Simulation summary

formula & system & theory & remark & ²⁷Al isotropic hyperfine coupling constant [MHz] & ²⁷Al anisotropic hyperfine constant b (A∥ = a + 2b) [MHz] \\
\hline
2H-AlN & substitutional Sn impurity at the Al site, charge 0, spin 1/2, about Cs symmetry, nucleus: Al with 4 N at 1.88 to 1.91 Å, 3.0 Å from the atom with the most spin, mean of 2 alike & r²SCAN on HSE06 geometries & this charge is never the stable one; the isotropic part lacks core polarization & -11.5 & 1.07 \\